Computed values

r²SCAN predicts that hydrogen trapped by the silicon vacancy in WSi2 [#139] (1 W and 4 Si around the hydrogen atom) has a H vibrational energy ħω (lowest of three modes, frozen host lattice) of 45 meV, a H LVM energy (middle of 3 modes, fixed host) of 45 meV and a highest of the three localised-mode energies of hydrogen (frozen host) of 221 meV.